Simulation summary

3C-SiC in F-43m, Mn on Si's site, 3C polytype, charge +1, spin 1, about Td symmetry, nucleus: Si with 4 C at 1.88 to 1.89 Å, 5.34 Å from the atom with the most spin, mean of 12 alike by r2SCAN on HSE06 geometries (remark: may be spin-contaminated; the isotropic part lacks core polarization) => ²⁹Si a_iso -0.71 MHz, anisotropic part b of the silicon-29 hyperfine interaction (where A∥ = a + 2b) -0.10 MHz